Within PBEsol, SrZn2O3 [Immm] is found to have a directionally averaged hole effective mass (harmonic mean) of 1.003 m0, a VRH shear modulus G of 57.36 GPa, an E<sub>VRH</sub> of 150.1 GPa, a polycrystalline Poisson's ratio ν (Hill average) of 0.308 and a longitudinal sound speed in the polycrystalline material of 5.848 km s⁻¹. ordered GaTe<sub>0.5</sub>Se<sub>0.5</sub> [P-6m2] was studied in r2SCAN+D3(BJ), where its directionally averaged hole effective mass (harmonic mean) equals 0.228 m0.